{"formula": "NiGeO3", "sg": "R32", "case": "R32 site ordering, fraction of unlike pairs = 75%", "xc": "N12", "remark": "doubtful: it includes the strain energy of another functional's geometry", "energy per atom referenced to the R-3-ordered phase with 25% unlike pairs [meV per atom]": 25.05}
{"formula": "MgGeO3", "sg": "R3", "case": "R3 order with 62% unlike pairs", "xc": "HSE06", "energy per atom referenced to the R-3-ordered phase with 25% unlike pairs [meV per atom]": 119.3}
{"formula": "MgTiO3", "sg": "R-3", "case": "R-3 site ordering, fraction of unlike pairs = 62%", "xc": "PBEsol", "energy per atom referenced to the R-3-ordered phase with 25% unlike pairs [meV per atom]": 85.72}
{"formula": "ZnTiO3", "sg": "R32", "xc": "MACE-MPA-0 (machine-learned potential)", "energy per atom referenced to the R-3-ordered phase with 25% unlike pairs [meV per atom]": 38.29}
{"formula": "CdSnO3", "sg": "R-3", "case": "R-3 site ordering, fraction of unlike pairs = 62%", "xc": "SevenNet-l3i5 (machine-learned potential)", "energy per atom referenced to the R-3-ordered phase with 25% unlike pairs [meV per atom]": 127.8}